DFT results

crystal  system  theory  remark  Bader atomic charge Q of the attacked yttrium centre [e]  q_Bader(leaving O) [e]  Bader charge on the N atom of the molecule [e]  net atomic charge of the transferred H from Bader analysis [e]
non-crystalline Y2Si2O7  reaction Y-O + NH3 → Y-NH2 + H-O of one molecule with one Y-O bond, at one 2.3 Å bond picked as typical, with the attacked Y bonded to 7 O, and the leaving O to 1 Si and 3 Y at angles of 98°, 105° and 129° to the bond, at the transition state  r2SCAN+rVV10  a learned potential made the glass; other bonds change too; the attacked bond doesn't fully break  2.25  -1.50  -1.40  0.63